Formula & Symmetry & System & Method & Result \\
\hline
BrGaS & - & 2D slab, ε$_{biax}$ = +1% in plane & DFT-r2SCAN & lowest zone-centre optic mode frequency (negative when imaginary) -44.27 cm-1 \\
hcp Ag & P6$_3$/mmc & +1.2% (10-10) biaxial strain & DFT-PBEsol & lowest zone-centre optic mode frequency (negative when imaginary) 65.63 cm-1 \\
LaNaO$_6$Ti$_2$ & I-42m & +1.2% (001) biaxial strain & DFT-PBEsol & lowest zone-centre optic mode frequency (negative when imaginary) -109.0 cm-1; mean high-frequency relative permittivity 6.626; polarization-averaged long-wavelength refractive index 2.574; linear birefringence (e-ray index minus o-ray index) 0.046 \\
ordered PbS$_{0.5}$Se$_{0.5}$ & R-3m & (0001)-plane biaxial strain: +1.5%, cell clamped out of plane & PET-MAD-S 1.6 (machine-learned potential) & lowest zone-centre optic mode frequency (negative when imaginary) 30.51 cm-1 \\
HfMo2Si2 & I4/mmm & - & PET-OMat-S (machine-learned potential) & lowest zone-centre optic mode frequency (negative when imaginary) 86.36 cm-1 \\
Se$_2$V & - & 2D slab & DFT-PBEsol & lowest zone-centre optic mode frequency (negative when imaginary) 145.1 cm-1 \\
ordered Sc$_{0.75}$Al$_{0.25}$N & C2/m & -2.4% (001) biaxial strain & PET-OMat-S (machine-learned potential) & lowest zone-centre optic mode frequency (negative when imaginary) 136.4 cm-1 \\
ordered Sn$_{0.125}$Ge$_{0.875}$ & Amm2 & - & PET-MAD-S 1.6 (machine-learned potential) & lowest zone-centre optic mode frequency (negative when imaginary) 46.88 cm-1 \\
AlRu$_2$Ta & P4/mmm & under +1.8% shear between [100] and [001] & DFT-PBE & lowest zone-centre optic mode frequency (negative when imaginary) 133.3 cm-1 \\
Al$_2$Ga$_2$PSb$_3$ & Pm & +0.75% (001) biaxial strain & DFT-PBEsol & lowest zone-centre optic mode frequency (negative when imaginary) 40.65 cm-1 \\
K$_2$O$_4$PbPd & I-4m2 & - & SevenNet-0 (machine-learned potential) & lowest zone-centre optic mode frequency (negative when imaginary) -248.9 cm-1 \\
GePtRuSi & P4mm & - & MACE-MPA-0 (machine-learned potential) & lowest zone-centre optic mode frequency (negative when imaginary) -31.29 cm-1 \\